Simulation summary

Within r²SCAN, Cd substituting for Tl in Tl2ZrBr6 in C2/m (1 in 8) is found to have a net spin moment of the cell of 1 μB and a largest spin moment on one atom of 0.444 μB. Within HSE06, the (110) surface plane of AuMgSb in F-43m, no. 216 (11.4-Å-thick slab) is found to have a work function of 4.16 eV. VWIrRh5 in Amm2 was studied in r²SCAN, where its energy of formation equals -0.38 eV per atom. Within r²SCAN, the (110) surface of MoPt2Cu in P4/mmm (3.9 Å film) is found to have a work function of 5.13 eV. A Zn-for-Cu substitution (Zn(Cu)) in Cu4RbSe3 in P4/mmm, no. 123 (substitution level 1/16) was studied in r2SCAN+SOC, where its density of states within about 0.4 eV of the Fermi level equals 0.406 states/eV per atom. CuRu2Zn9 in P4/mmm, no. 123 was studied in r²SCAN, where its density of states within about 0.4 eV of the Fermi level equals 0.387 states/eV per atom. The (001) surface plane of O3VZn in Pnma, no. 62 (5.0-Å-thick slab) was studied in r²SCAN, where its ionization potential equals 5.04 eV. Within HSE06, a neutral C monovacancy (V(C)) in CGeSi in P-3m1, no. 164 (24-atom supercell) is found to have a density of states within about 0.4 eV of the Fermi level of 0.099 states/eV per atom. The (101) surface plane of NiPt2Y3 in P4/mmm, no. 123 (13.0-Å-thick slab) was studied in optB86b-vdW, where its work function equals 3.79 eV. Mg2TeS in Cmmm was studied in r²SCAN, where its energy of formation equals -1.31 eV per atom. Within rMS-RPBEl, the neutral S self-interstitial (S(i)) in CuS4SbSn in Imma, no. 74 (28-atom supercell) is found to have a density of states within about 0.4 eV of the Fermi level of 0.127 states/eV per atom. Within r²SCAN, ClHOSr in P63mc, no. 186 is found to have a theoretical smallest direct gap of 5.725 eV. A neutral Ag monovacancy (V(Ag)) in Ag2Ba3Mg in P4/mmm, no. 123 (24-atom cell, μi = μi(pure element)) was studied in r2SCAN+SOC, where its defect formation energy equals 0.52 eV. A neutral Ru monovacancy (V(Ru)) in Al3RhRu2 in P-3m1, no. 164 (36-atom supercell) was studied in HSE12s, where its density of states within about 0.4 eV of the Fermi level equals 0.254 states/eV per atom. F substituting for O (site 1 of 2) in BaO2 in Cmce (1 in 16) was studied in SevenNet-l3i5 (machine-learned potential), where its substitution energy equals -3.01 eV. The (110) surface of Mo2RhNi in Pmmm (6.6 Å film) was studied in TASK, where its density of states within about 0.2 eV of the Fermi level equals 1.028 states/eV per atom. Mg5HfAg4 in P4/mmm was studied in r²SCAN, where its lattice constant a equals 3.176 Å and its lattice constant c equals 18.58 Å. A neutral Sc vacancy in Y2ScGa2 in P4/mbm (30-atom cell) was studied in r2SCAN+SOC, where its density of states within about 0.4 eV of the Fermi level equals 0.854 states/eV per atom. Within PBEsol, a Ni-for-Pd substitution (Ni(Pd)) in Pd3Pt5 in R-3m, no. 166 (substitution level 1/12) is found to have a substitution energy of 0.00 eV. The (0001) surface plane of PtRh2 in P-3m1, no. 164 (13.2-Å-thick slab) was studied in SevenNet-l3i5 (machine-learned potential), where its surface energy equals 1.65 J/m². The (001) surface plane of TiV in P4/nmm, no. 129 (6.4-Å-thick slab) was studied in LDA, where its work function equals 3.66 eV. Within HSE12s, the (010) surface plane of Te3Ti2 in C2/m, no. 12 (3.7-Å-thick slab) is found to have an ionization potential of 5.68 eV. Within PBEsol, the (110) surface of ScAuZnIn in F-43m (11.7 Å film) is found to have a density of states within about 0.2 eV of the Fermi level of 0.436 states/eV per atom. Cu6Ni5 in C2/m, no. 12 was studied in r²SCAN, where its shortest distance between two atoms equals 2.452 Å.